Calculated properties

According to SevenNet-l3i5 (machine-learned potential), KNp2S6 (Immm) has a polycrystalline shear modulus in the Voigt-Reuss-Hill approximation of 14.64 GPa, a Hill-averaged Young's modulus of 35.45 GPa, a ν_VRH of 0.210, a longitudinal sound velocity v_l (polycrystalline) of 2.710 km/s, a transverse acoustic velocity v_T in polycrystalline form of 1.641 km/s and a Debye temperature Θ_D from the average sound velocity of 187.4 K. According to PET-OMat-S (machine-learned potential), Mg2ZnAl (Amm2) has a polycrystalline shear modulus in the Voigt-Reuss-Hill approximation of 19.86 GPa, a Hill-averaged Young's modulus of 52.45 GPa, an energy difference ΔE with respect to the P63/mmc phase of -65.66 meV per atom, a ν_VRH of 0.321, a longitudinal sound velocity v_l (polycrystalline) of 4.931 km/s and a transverse acoustic velocity v_T in polycrystalline form of 2.535 km/s. According to r2SCAN, Cs2NaGaBr6 (Fm-3m) has a polycrystalline shear modulus in the Voigt-Reuss-Hill approximation of 11.57 GPa, a Hill-averaged Young's modulus of 29.05 GPa, an elastic modulus C11 of 37.25 GPa, an elastic modulus C12 of 11.11 GPa and an elastic modulus C44 of 10.66 GPa. At the SevenNet-0+D3(BJ) (machine-learned potential) level, Ga4GeSb2Te (Cm) shows a polycrystalline shear modulus in the Voigt-Reuss-Hill approximation of 12.27 GPa, a Hill-averaged Young's modulus of 33.40 GPa, an ω_max(Γ) of the simulation cell of 230.3 cm-1, a configurational energy (I-42m ordering taken as zero) of 11.91 meV per atom, a ν_VRH of 0.361 and a longitudinal sound velocity v_l (polycrystalline) of 3.230 km/s. According to PET-MAD-S 1.6 (machine-learned potential), Y2ZnIn (P4/mmm) has a polycrystalline shear modulus in the Voigt-Reuss-Hill approximation of 28.50 GPa, a Hill-averaged Young's modulus of 73.40 GPa, an elastic modulus C11 of 87.67 GPa, an elastic modulus C12 of 43.03 GPa, an elastic modulus C13 of 47.17 GPa and an elastic modulus C33 of 70.70 GPa. At the PET-OMat-S (machine-learned potential) level, YCoIn (C2/m) shows a polycrystalline shear modulus in the Voigt-Reuss-Hill approximation of 33.71 GPa, a Hill-averaged Young's modulus of 87.68 GPa, a ν_VRH of 0.300, a longitudinal sound velocity v_l (polycrystalline) of 4.129 km/s, a transverse acoustic velocity v_T in polycrystalline form of 2.205 km/s and a Debye temperature Θ_D from the average sound velocity of 265.9 K. At the r2SCAN level, CoPt3 (P4/nmm) (remark: doubtful) shows a polycrystalline shear modulus in the Voigt-Reuss-Hill approximation of 74.18 GPa, a Hill-averaged Young's modulus of 202.7 GPa, an elastic modulus C11 of 393.5 GPa, an elastic modulus C12 of 138.4 GPa, an elastic modulus C13 of 224.3 GPa and an elastic modulus C33 of 318.5 GPa. According to PET-OMat-S (machine-learned potential), Pt2NiCu3 (C2/m) has a polycrystalline shear modulus in the Voigt-Reuss-Hill approximation of 68.86 GPa, a Hill-averaged Young's modulus of 183.4 GPa, a ν_VRH of 0.332, a longitudinal sound velocity v_l (polycrystalline) of 4.484 km/s, a transverse acoustic velocity v_T in polycrystalline form of 2.251 km/s and a Debye temperature Θ_D from the average sound velocity of 319.5 K.